## Hf₁₆Mo₁₆C₃₂O (space group R3m, rhombohedral), non-spin-polarized
r²SCAN results
volume: 11.4 Å³ per atom

## Pt₂HfSi (space group Pnma, orthorhombic)
r²SCAN results
volume: 16.0 Å³ per atom

## Sc₇NbB₁₆ (space group P6/mmm, hexagonal)
r²SCAN results
volume: 9.9 Å³ per atom

## ScHf3Si4 (space group Pm)
r²SCAN results
volume: 17.1 Å³ per atom

## Ca₃AlSb₃ (space group Pnma, orthorhombic)
HSE06 results
volume: 29.7 Å³ per atom

## CrV₃O₆ (space group P1, triclinic)
r²SCAN+U results
volume: 10.0 Å³ per atom

## CaMgGe (space group Pnma, orthorhombic)
r²SCAN results
volume: 23.1 Å³ per atom

## Ni₂PdP (space group Cmcm, orthorhombic)
r²SCAN results
volume: 11.8 Å³ per atom

## Cu₈CrSn₃Se₄S₈ (space group Cm, monoclinic)
r²SCAN results
volume: 20.4 Å³ per atom

## LaAu₆Ga₄ (space group P-6m2, hexagonal)
r²SCAN results
volume: 18.7 Å³ per atom

## kappa-Hf₉Mo₄Si
r²SCAN results
volume: 19.9 Å³ per atom

## CaMg2P2 (space group P-3m1)
HSE06 results
volume: 21.5 Å³ per atom